Computed values

GFN1-xTB (tight binding) run on Si₃Ge₂Sn [P3m1, No. 156], (0001) plane strained biaxially by +0.5% finished: lowest optical phonon at the zone centre (negative if imaginary) = 38.61 cm⁻¹
DFT (PBEsol) run on MgCdScGa₃O₈ [R3m, No. 160] finished: volume = 11.4 Å³ per atom
DFT (r2SCAN) run on GeSi₄C₅ [Cm, No. 8], (100) plane strained biaxially by +1.5% finished: density of states within about 0.2 eV of the Fermi level = 0.082 states/eV per atom, energy relative to the unstrained cell = 4.640 meV/atom, mean in-plane stress, positive in tension = 4.683 GPa
rSCAN run on SnZn₃O₄ [Cm, No. 8] (remark: doubtful: it includes the strain energy of another functional's geometry) finished: energy of formation = -1.42 eV per atom